DFT results

Q: What does DFT-r2SCAN give for ScMgFe4 (F-43m)?
A: The color coordinate L* is 77, the CIE 1976 a* coordinate is 2, the CIE b* is 2 and the CIELAB chroma C* is 3.

Q: What does DFT-r2SCAN give for Au3Ta (No. 123)?
A: The color coordinate L* is 80, the CIE 1976 a* coordinate is 0.00, the CIE b* is 14 and the CIELAB chroma C* is 14.

Q: What does DFT-r2SCAN give for In4Pt3RhSr2 (No. 115)?
A: The color coordinate L* is 83, the CIE 1976 a* coordinate is -1, the CIE b* is 9 and the CIELAB chroma C* is 9.

Q: What does DFT-r2SCAN give for Ga2MoV3C2 (No. 156)?
A: The color coordinate L* is 75, the CIE 1976 a* coordinate is 1, the CIE b* is -3 and the CIELAB chroma C* is 3.

Q: What does DFT-r2SCAN give for La2ScIn (P4/mmm)?
A: The color coordinate L* is 81, the CIE 1976 a* coordinate is 4, the CIE b* is 1 and the CIELAB chroma C* is 5.

Task: estimate the DFT-r2SCAN result for Sn2Co3Y (No. 191).
Answer: color coordinate L* 75, CIE 1976 a* coordinate -1, CIE b* 2 and CIELAB chroma C* 3

Q: What does DFT-r2SCAN give for Zn2Cu3 (No. 12)?
A: The color coordinate L* is 91, the CIE 1976 a* coordinate is 7, the CIE b* is 31 and the CIELAB chroma C* is 31.

Q: What does DFT-r2SCAN give for Al5CuIrLa (No. 44)?
A: The color coordinate L* is 81, the CIE 1976 a* coordinate is -1, the CIE b* is 1 and the CIELAB chroma C* is 2.